Simulation summary

crystal; case; functional; remark; isotropic O-17 hyperfine coupling of the atom with the most spin (charge state -1) [MHz]
O_i near the a-HfO2/a-InGaZn4O7 interface; 0.5 Å into the amorphous InGaZn4O7 from interface 1, bonded to 1 Ga + 1 Hf + 1 O at charge 0, bonded to 1 Ga + 1 Hf + 2 Zn at charge -2; HSE; "one site in one model; this method missed its lab check"; -65.6
O_i near the a-Al2O3/a-InGaZn4O7 interface; 0.3 Å into the amorphous Al2O3 from interface 2, bonded to 1 Al + 1 O at charge 0, bonded to 2 Al + 1 Ga at charge -2; HSE; "one site in one model; this method missed its lab check"; -52.6